Computed values

formula & space group & case & theory & electron-phonon coupling λ & measured \\
\hline
Cu$_{8}$In & I4/mmm & - & linear response in r2SCAN & 0.20 & - \\
NbPd7 & C2/m & spin-orbit: if heavy & linear response in r2SCAN & 0.29 & - \\
Zr$_{4}$BN$_{2}$ & Cmcm & - & linear response in r2SCAN & 0.36 & - \\
V$_{3}$N$_{2}$ & R$\bar{3}$c & - & linear response in PBEsol & 0.59 & - \\
Sc$_{2}$ZrCo & Pnma & - & linear response in r2SCAN & 0.81 & - \\
Zr3NbC4 & R-3m & - & linear response in r2SCAN & 0.61 & - \\
Sc$_{5}$Ge$_{2}$Bi$_{2}$ & Cmce & - & linear response in r2SCAN & 0.20 & - \\
V-phase Sc$_{2}$AlSi$_{2}$ & - & - & linear response in r2SCAN & 0.27 & - \\
face-centered cubic Rh & - & spin-orbit: if heavy & linear response in r2SCAN & 0.414 & electron–phonon coupling constant 0.27 (empirical, from tunnelling, Tc and specific heat) \\
BaCa$_{6}$Mg$_{6}$ & Immm & - & linear response in PBEsol & 0.34 & - \\
Ho6BeS5 & C2/m & - & linear response in r2SCAN & 0.29 & - \\
Pd$_{6}$Ag$_{2}$S & Fm$\bar{3}$m & - & linear response in r2SCAN & 0.30 & - \\
TiTcB2 & Pnma & - & linear response in r2SCAN & 0.48 & - \\
A15 Mo3Ge & Pm-3n & - & linear response in PBEsol & 0.46 & electron–phonon coupling constant 0.46 (A15, by McMillan's formula, disordered sample, residual resistivity about 45 uohm cm, mu*=0.1) \\
SrCaZn$_{2}$ & Pmc2$_{1}$ & - & linear response in r2SCAN & 0.41 & - \\
trigonal Ti$_{2}$C & R$\bar{3}$m & spin-orbit: if heavy & linear response in r2SCAN & 0.40 & - \\